Relaxed structures from a DFT study of the Ta-terminated rock-salt TaN(111) / C54 TiSi2(001) junction

They can include metastable forms and reference structures, such as a clean host or a free molecule. Learned potentials proposed many of the starting structures, and made any amorphous part.

The stack (N28Si30Ta28Ti15), relaxed in r2SCAN under constraints:
101
Lattice="8.2451 0 0 -4.141 7.1297 0 0 0 33" pbc="T T F"
N 1.765 0.355 6.5
N 7.063 1.373 6.5
N 4.116 2.392 6.5
N 1.168 3.411 6.5
N -1.779 4.429 6.5
N 3.519 5.448 6.5
N 0.572 6.466 6.5
Ta 3.531 0.693 7.766
Ta 0.584 1.711 7.766
Ta 5.882 2.73 7.766
Ta 2.934 3.748 7.766
Ta -0.013 4.767 7.766
Ta -2.96 5.785 7.766
Ta 2.338 6.804 7.766
N -0.001 0.012 9.032
N 5.297 1.03 9.032
N 2.35 2.049 9.032
N -0.597 3.067 9.032
N 4.7 4.086 9.032
N 1.753 5.104 9.032
N -1.194 6.123 9.032
Ta 1.765 0.349 10.299
Ta 7.063 1.368 10.299
Ta 4.116 2.386 10.299
Ta 1.169 3.405 10.299
Ta -1.779 4.423 10.299
Ta 3.519 5.442 10.299
Ta 0.572 6.46 10.299
N 3.531 0.687 11.565
N 0.584 1.705 11.565
N 5.882 2.724 11.565
N 2.935 3.742 11.565
N -0.013 4.761 11.565
N -2.96 5.779 11.565
N 2.338 6.798 11.565
Ta 0 0.006 12.831
Ta 5.298 1.024 12.831
Ta 2.35 2.043 12.831
Ta -0.597 3.061 12.831
Ta 4.701 4.08 12.831
Ta 1.753 5.098 12.831
Ta -1.194 6.117 12.831
N 1.16 3.442 14.003
N 1.836 0.248 14.115
N 7.101 1.408 14.073
N 4.107 2.447 14.091
N -1.852 4.457 14.143
N 3.61 5.449 14.101
N 0.481 6.332 14.101
Ta 0.704 1.673 15.225
Ta 2.276 6.841 15.247
Ta 2.874 3.826 15.308
Ta 3.663 0.722 15.386
Ta 5.884 2.656 15.425
Ta -0.097 4.597 15.404
Ta -2.991 5.828 15.547
Si 2.337 0.993 17.52
Si 5.346 1.023 17.474
Si 1.248 3.347 17.474
Si 2.758 5.592 17.471
Si -1.486 3.604 17.619
Ti -0.269 0.917 17.663
Ti 4.058 3.356 17.703
Ti -0.189 5.902 17.716
Si -2.914 5.795 17.995
Ti 1.897 2.204 19.746
Si -0.842 2.263 19.749
Ti 1.889 6.93 19.701
Si 4.64 2.118 19.798
Si 0.527 4.518 19.771
Si 3.31 4.569 19.818
Si -0.867 7.01 19.842
Ti -2.193 4.536 19.902
Si -3.659 6.993 19.898
Si 0.502 2.146 21.912
Si 3.3 2.232 21.919
Ti 6.038 2.201 21.939
Ti 1.902 4.567 21.94
Si 0.513 6.909 21.915
Si 3.243 6.988 21.943
Si 4.618 4.533 21.963
Si -0.781 4.623 21.961
Ti -2.231 6.948 21.967
Si 1.239 1.034 24.087
Ti 3.97 1.004 24.087
Si 6.701 0.974 24.087
Ti -0.159 3.381 24.087
Si 2.572 3.35 24.087
Si 5.356 3.411 24.087
Si -1.556 5.727 24.087
Si 1.227 5.788 24.087
Ti 3.958 5.757 24.087
Ti -0.152 1.004 26.219
Si 2.579 0.974 26.219
Si 5.362 1.034 26.219
Si -1.55 3.35 26.219
Si 1.233 3.411 26.219
Ti 3.964 3.381 26.219
Si 2.566 5.727 26.219
Si -2.896 5.788 26.219
Ti -0.165 5.757 26.219
